First-principles data

Formula & Symmetry & Theory & Result \\
\hline
NaLiThBr6 & P-31c & r²SCAN+rVV10 & electron DOS mass mde 37 m_0; NC (300 K) 5.6e+21 cm⁻³; energy offset of the second conduction band from the first 0.00 eV; mh* 5.1 m_0; density-of-states mass md* for holes 14 m_0; Nv at room temperature 1.4e+21 cm⁻³ \\
LiGeSbTe3 & P3m1 & r²SCAN+rVV10 & electron DOS mass mde 1.3 m_0; NC (300 K) 3.7e+19 cm⁻³; energy offset of the second conduction band from the first 0.02 eV; mh* 0.34 m_0; density-of-states mass md* for holes 1.4 m_0; Nv at room temperature 4.3e+19 cm⁻³ \\
PtCs2TeO6 & P-3m1 & DFT (r2SCAN) & electron DOS mass mde 9.8 m_0; NC (300 K) 7.7e+20 cm⁻³; energy offset of the second conduction band from the first 0.00 eV; mh* 8.7 m_0; density-of-states mass md* for holes 16 m_0; Nv at room temperature 1.7e+21 cm⁻³ \\
MnBiLi3O6 & C2 & r²SCAN+U & electron DOS mass mde 1.4 m_0; NC (300 K) 4.4e+19 cm⁻³; energy offset of the next same-spin conduction band 0.30 eV; mh* 6.0 m_0; density-of-states mass md* for holes 11 m_0; Nv at room temperature 9.4e+20 cm⁻³ \\
VLa2LiO6 & P-1 & DFT (r2SCAN) & electron DOS mass mde 15 m_0; NC (300 K) 1.4e+21 cm⁻³; energy offset of the second conduction band from the first 0.01 eV; mh* 3.0 m_0; density-of-states mass md* for holes 5.8 m_0; Nv at room temperature 3.5e+20 cm⁻³ \\
C19H13ClN2 & P-1 & r²SCAN+rVV10 & electron DOS mass mde 2.7 m_0; NC (300 K) 1.1e+20 cm⁻³; energy offset of the second conduction band from the first 0.07 eV; mh* 16 m_0; density-of-states mass md* for holes 8.2 m_0; Nv at room temperature 5.9e+20 cm⁻³ \\
PbWF5 & C2/c & r²SCAN+U & electron DOS mass mde 1.1 m_0; NC (300 K) 2.9e+19 cm⁻³; energy offset of the next same-spin conduction band 0.28 eV; mh* 28 m_0; density-of-states mass md* for holes 16 m_0; Nv at room temperature 1.7e+21 cm⁻³ \\
CoYLiF6 & P42nm & r²SCAN+U & electron DOS mass mde 34 m_0; NC (300 K) 5e+21 cm⁻³; energy offset of the next same-spin conduction band 0.00 eV; opposite-spin CB edge relative to the overall CB minimum 1.16 eV; density-of-states mass md* for holes 28 m_0; Nv at room temperature 3.7e+21 cm⁻³ \\
TaCs5S4Br2 & Amm2 & r²SCAN+rVV10 & electron DOS mass mde 1.8 m_0; NC (300 K) 5.8e+19 cm⁻³; energy offset of the second conduction band from the first 0.04 eV; mh* 4.2 m_0; density-of-states mass md* for holes 10 m_0; Nv at room temperature 8e+20 cm⁻³ \\
CeHS & P63/mmc & DFT (r2SCAN) & electron DOS mass mde 0.34 m_0; NC (300 K) 4.9e+18 cm⁻³; energy offset of the next same-spin conduction band 0.44 eV; opposite-spin CB edge relative to the overall CB minimum 0.23 eV; mh* 5.8 m_0; density-of-states mass md* for holes 6.5 m_0 \\
AgEuCeTe3 & Cmcm & r²SCAN+rVV10 & electron DOS mass mde 0.94 m_0; NC (300 K) 2.3e+19 cm⁻³; energy offset of the next same-spin conduction band 0.00 eV; opposite-spin CB edge relative to the overall CB minimum 0.23 eV; density-of-states mass md* for holes 39 m_0; Nv at room temperature 6e+21 cm⁻³ \\
Sr2NF & Fd-3m & DFT (r2SCAN) & electron DOS mass mde 0.41 m_0; NC (300 K) 6.5e+18 cm⁻³; energy offset of the second conduction band from the first 0.44 eV; mh* 12 m_0; density-of-states mass md* for holes 21 m_0; Nv at room temperature 2.4e+21 cm⁻³ \\
GaCa2NaCl6 & R3 & r²SCAN+rVV10 & electron DOS mass mde 1.1 m_0; NC (300 K) 2.8e+19 cm⁻³; energy offset of the second conduction band from the first 1.08 eV; mh* 5.3 m_0; density-of-states mass md* for holes 7.3 m_0; Nv at room temperature 5e+20 cm⁻³ \\
YRuH5 & Immm & DFT (r2SCAN) & electron DOS mass mde 3.4 m_0; NC (300 K) 1.5e+20 cm⁻³; energy offset of the second conduction band from the first 1.79 eV; mh* 1.5 m_0; density-of-states mass md* for holes 1.8 m_0; Nv at room temperature 6.3e+19 cm⁻³ \\
AgK2SbS4 & Pnn2 & r²SCAN+rVV10 & electron DOS mass mde 0.49 m_0; NC (300 K) 8.5e+18 cm⁻³; energy offset of the second conduction band from the first 0.10 eV; mh* 0.77 m_0; density-of-states mass md* for holes 1.2 m_0; Nv at room temperature 3.1e+19 cm⁻³ \\
CdCa4O5 & I4/m & DFT (r2SCAN) & electron DOS mass mde 0.42 m_0; NC (300 K) 6.9e+18 cm⁻³; energy offset of the second conduction band from the first 2.38 eV; mh* 2.0 m_0; density-of-states mass md* for holes 8.8 m_0; Nv at room temperature 6.6e+20 cm⁻³ \\
GaKGeSe3 & Cmcm & r²SCAN+rVV10 & electron DOS mass mde 0.55 m_0; NC (300 K) 1e+19 cm⁻³; energy offset of the second conduction band from the first 0.08 eV; mh* 0.33 m_0; density-of-states mass md* for holes 0.61 m_0; Nv at room temperature 1.2e+19 cm⁻³ \\
ZnAgF6 & R-3 & DFT (r2SCAN) & electron DOS mass mde 6.4 m_0; NC (300 K) 4.1e+20 cm⁻³; energy offset of the next same-spin conduction band 0.11 eV; mh* 3.4 m_0; density-of-states mass md* for holes 5.6 m_0; Nv at room temperature 3.4e+20 cm⁻³ \\
AgPuTeSe & C2/m & r²SCAN+rVV10 & electron DOS mass mde 7.7 m_0; NC (300 K) 5.3e+20 cm⁻³; energy offset of the next same-spin conduction band 0.02 eV; mh* 1.5 m_0; density-of-states mass md* for holes 1.9 m_0; Nv at room temperature 6.4e+19 cm⁻³ \\
cubic cesium strontium chloride & - & r²SCAN+rVV10 & electron DOS mass mde 0.42 m_0; NC (300 K) 6.8e+18 cm⁻³; energy offset of the second conduction band from the first 0.70 eV; mh* 2.8 m_0; density-of-states mass md* for holes 10 m_0; Nv at room temperature 7.9e+20 cm⁻³ \\
Zr3MnK2S8 & R3m & r²SCAN+rVV10 & electron DOS mass mde 2.1 m_0; NC (300 K) 7.6e+19 cm⁻³; energy offset of the next same-spin conduction band 0.00 eV; mh* 2.3 m_0; density-of-states mass md* for holes 4.9 m_0; Nv at room temperature 2.8e+20 cm⁻³ \\
beta-MnO2 & P42/mnm & r²SCAN+U & electron DOS mass mde 0.58 m_0; NC (300 K) 1.1e+19 cm⁻³; energy offset of the next same-spin conduction band 0.86 eV; mh* 2.1 m_0; density-of-states mass md* for holes 2.5 m_0; Nv at room temperature 1e+20 cm⁻³ \\
IrNaF6 & C2/m & DFT (r2SCAN) & electron DOS mass mde 20 m_0; NC (300 K) 2.2e+21 cm⁻³; energy offset of the next same-spin conduction band 0.00 eV; density-of-states mass md* for holes 25 m_0; Nv at room temperature 3.1e+21 cm⁻³; energy separation to the next valence band of the same spin 0.00 eV \\
Ba4La2Cu6O13 & Fmmm & DFT (r2SCAN) & electron DOS mass mde 1.2 m_0; NC (300 K) 3.3e+19 cm⁻³; energy offset of the next same-spin conduction band 0.01 eV; mh* 1.1 m_0; density-of-states mass md* for holes 3.0 m_0; Nv at room temperature 1.3e+20 cm⁻³ \\